formula  space group  case  theory  result
cubic CoNi7  Fm-3m  (111) face  RPBE  adsorption energy of H by RPBE -0.38 eV; adsorption energy of OH by RPBE 0.09 eV; adsorption energy of H less that of OH by RPBE -0.47 eV
trigonal Ir5Pt6Cu4  P3m1  (0001) face  RPBE  adsorption energy of H by RPBE -0.22 eV; adsorption energy of OOH by RPBE 4.16 eV; adsorption energy of H less that of OOH by RPBE -4.38 eV
monoclinic Bi2RhIrSe2  P2_1  (001) face  RPBE  adsorption energy of H by RPBE -0.38 eV
tetragonal Ni13Cu2Ge5  P4/m  (001) face, slab: large  RPBE  adsorption energy of H by RPBE -0.63 eV; adsorption energy of Cl by RPBE -1.72 eV; adsorption energy of H less that of Cl by RPBE 1.09 eV